DFT results

Within rev-vdW-DF2, CdSnS2 (P4mm) is found to have a volume of 24.4 Å^3/atom. Within LDA, CeOS (F-43m) (remark: doubtful) is found to have a static dielectric constant of 54.2. CuRh2O4 (Fd-3m) (at 9 GPa) was studied in PW91+U (remark: doubtful: the average over energy may be far from the value at the Fermi level itself, and can even change the other way), where its mean density of states in a window of roughly ±0.4 eV centred on EF equals 0.628 states/eV per atom and its spin polarization near the Fermi level equals -29.37 %. Within r2SCAN, ZrNb2N3 (Immm) (+2% biaxial strain in the (001) plane, other dimensions held) is found to have a mean density of states in a window of roughly ±0.2 eV centred on EF of 0.339 states/eV per atom, an elastic strain energy of 18.24 meV/atom and an average in-plane stress (tensile positive) of 12.74 GPa. Within MACE-MPA-0+D3(BJ) (machine-learned potential), Ge5SiN8 (I-4) is found to have a volume of 11.2 Å^3/atom. Within PBEsol, AuIn3 (P4_2/mnm) is found to have a mean density of states in a window of roughly ±0.4 eV centred on EF of 0.427 states/eV per atom. ZrTiGeSi3 (C2) was studied in PET-MAD-S 1.6 (machine-learned potential) (remark: without LO-TO splitting), where its highest Γ-point phonon frequency equals 372 cm⁻¹. KLiSnN2 (P-4m2) (+1% biaxial strain in the (100) plane) was studied in PET-OMat-S (machine-learned potential), where its lowest q = 0 optical phonon frequency ν_opt (minus sign if imaginary) equals 82.97 cm⁻¹.